Simulation summary

amorphous Si₃N₄ surface bearing 4.3 fluorine atoms and 4.3 NH groups per square nanometer, etch step (*N)SiF3 + HF(g) + H2O(g) → *NH + H2O(g) + SiF4(g) (HF breaking the last Si-N back bond, with H2O as the proton's relay; once the site has reacted with 2 HF), at the Si that starts bonded to F at 1.57, F at 1.57, F at 1.58 and N at 1.68 Å, whose 1.68 Å bond breaks, 1.16 nm² cell / r²SCAN+rVV10 (remark: its edge-sharing tetrahedra may be unusually reactive; one patch of a glass that a learned potential made; one site of one small amorphous model; the reference surface relaxed to a lower form; the surface is metastable, as it has a lower form) / highest occupied eigenvalue of the reacted slab, referenced to the vacuum level, with no gas-phase products present: -5.72 eV / lowest unoccupied eigenvalue of the reacted slab, referenced to the vacuum level, with no gas-phase products present: -1.51 eV / post-reaction outward dipole of the simulation cell minus that of the pre-reaction surface (any gas-phase product excluded): 0.43 e Å
clean RuO₂(110) surface, ordered monolayer of the sulfonic acid C6H6O3S (R-SO3H → RSO3* + H*, R = phenyl, H* on a surface anion), 3.4 molecules per nm², 2 per cell / optB88-vdW on rev-vdW-DF2 geometries (remark: not checked against measurements; r2SCAN+rVV10's magnetism here may be an artefact; noisy by about 0.05 eV) / work function of the unfunctionalized surface: 5.75 eV
Ga-Zn-O in the amorphous phase (Ga:Zn at. ratio 1:2), Zn atom (bonded to 4 O at 1.89 to 2.03 Å), defect-free, quenched sample 6 / r2SCAN (remark: such values missed their lab check; a learned potential made the glass) / C_Q (e²qQ/h) of ⁶⁷Zn: 18.7 MHz / asymmetry parameter η of the electric field gradient tensor: 0.65
reaction Al(iPr-amd)I* → Al(iPr-amd)* + I* on Al/Cu-terminated θ-CuAl2(101), iPr-amd: N,N'-diisopropylacetamidinate / harmonic transition-state theory on rev-vdW-DF2 (remark: this method missed its lab check on barriers) / log10 k_fwd (s⁻¹) at 200 °C: 12.9 / log10 k_fwd (s⁻¹) at 300 °C: 13.1 / log10 k_fwd (s⁻¹) at 400 °C: 13.1 / log10 of the reverse reaction rate per site in s⁻¹ at unit coverages and 300 °C: 12.5